Calculated properties

With DFT (PBEsol), we obtain for the ordered Ta₀.₅Nb₀.₅C (010) surface [R3̄m] (slab thickness = 9.4 Å) a surface energy per unit area of 3.5 J/m².

With DFT (PBEsol), we obtain for the Pt1 Ru2 (001) surface [Immm] (slab thickness = 8.2 Å) a surface energy per unit area of 3.6 J/m².